Computed values

C₂Hf₃N₆Nb₅ (Amm2) was studied in GGA-PBE (remark: doubtful: the cell and its end members may not have kept one structure), where its excess enthalpy over a mechanical mixture of Amm2 Hf₃Nb₅N₈ and Amm2 Hf₃Nb₅C₈ equals -21.44 meV/atom.

C₇Hf₃NNb₅ (Amm2) was studied in PET-MAD-S 1.6 (machine-learned potential) (remark: doubtful: the cell and its end members may not have kept one structure), where its excess enthalpy over a mechanical mixture of Amm2 Hf₃Nb₅N₈ and Amm2 Hf₃Nb₅C₈ equals -27.16 meV/atom.